When AgGaOS in P2₁/c is calculated with r²SCAN, the mean atomic volume is 18.3 Å³ per atom. When ordered In₀.₈₇₅Al₀.₁₂₅As in F4̄3m is calculated with r2SCAN+rVV10, the mean atomic volume is 27.4 Å³ per atom. We ran r²SCAN on Ca₂Cd₁₅Al₂Si₆O₃₂ in P1̄ and found that its mean atomic volume is 13.3 Å³ per atom. We ran r²SCAN on Ru2VSi in Fm-3m and found that its mean atomic volume is 12.8 Å³ per atom. When AlOsNCl₆ in Pc is calculated with r2SCAN+rVV10, the mean atomic volume is 27.1 Å³ per atom. When CsMo₃Se₃ in P6₃/m is calculated with r2SCAN+rVV10, the mean atomic volume is 25.4 Å³ per atom. We ran r²SCAN on LiSrCo₂₅Ni₁₅Al₄B₁₂ in R3m and found that its mean atomic volume is 9.9 Å³ per atom. When Au₂SiS₃ in P1̄ is calculated with r²SCAN, the mean atomic volume is 27.4 Å³ per atom. When NiZn₂ in P6₃/mmc is calculated with r²SCAN, the mean atomic volume is 12.4 Å³ per atom. When Al₃MoO₆ in R3̄ is calculated with r2SCAN+U, the mean atomic volume is 9.3 Å³ per atom. We ran r²SCAN on Cu2SnSeS2 in Cmc21 and found that its mean atomic volume is 21.0 Å³ per atom. When CuV2O6 in P-1 is calculated with r2SCAN+U, the mean atomic volume is 11.6 Å³ per atom.